Simulation summary

Calculations on orthorhombic iron nickel boride FeNi3B4 (Pmm2) with DFT (LDA) yield a net magnetic moment of 0.1 μB per atom.